DFT results

DFT-LDA gives SiGe in P-3m1 a hole mass (harmonic mean over directions) of 0.199 m_e.
WC predicts that a sheet of NbWReS6 has a calculated smallest direct gap of 1.422 eV.
DFT (PBE) gives monoclinic Ga6AlP2As5 in Cm a shortest distance from Al to its first shell of neighbours of 2.393 Å and a longest distance from Al to its first shell of neighbours of 2.478 Å.
DFT (PBEsol) gives trigonal ZrWN2 in P-3m1 a formation energy of -1.0 eV per atom.
DFT (PBEsol) predicts that trigonal HgZnSSe in P3m1 has a lowest optical phonon at the zone centre (negative if imaginary) of 30.12 cm⁻¹.
RPBE predicts that Co3Cu3Sn2 in R3m (on the lattice of Co3Au3Sn2) has a calculated band gap of 0.0 eV.
DFT (PBE) gives trigonal Ag2CuSn in P3m1 (at 10 GPa) a volume of 17 Å³ per atom.
optB88-vdW gives RuCo in Cmmm a density of states within about 0.2 eV of the Fermi level of 1.664 states/eV per atom, a mean Fermi velocity of 3.262 10⁵ m/s, a spin polarisation near the Fermi level of -22.55 % and a largest spin moment on one atom of 1.619 μB.
DFT (PBEsol) gives hexagonal ZrN in P63/mmc (remark: doubtful) a mean Fermi velocity of 5.730 10⁵ m/s.
PET-OMAD-S (machine-learned potential) predicts that tetragonal AlInN2 in P4/nmm has a volume of 11 Å³ per atom.
DFT (PBE) gives Mg2CdZn3O6 in P3m1 (+2% biaxial strain in the (0001) plane) a lattice constant a of 3.407 Å, a lattice constant c of 15.85 Å, a density of 4.721 g/cm³, a mean distance to the nearest neighbour of 2.019 Å, a shortest distance from Cd to its first shell of neighbours of 2.166 Å and a longest distance from Cd to its first shell of neighbours of 2.277 Å.
PBE+D3(BJ) predicts that 1T-SnSe2 in P-3m1 has an elastic constant C33 of 31.18 GPa, an elastic constant C44 of 10.86 GPa and a Poisson's ratio (Hill average) of 0.260.